Simulation summary

1. O diffusion along the coincidence-site-lattice interface between Mo(110) and N-terminated WC-structured TaN(0001), 15:14 supercell match, relative rotation 0.4°, with the strain (1.4% and -0.7%) applied to TaN: RPBE (remark: the same calculation in r2SCAN missed its lab check; an idealized interface; metastable, as the host can rebuild around the defect) Em(O_i) along [-111] 2.00 eV, Em(O_i) along [1-12] 1.66 eV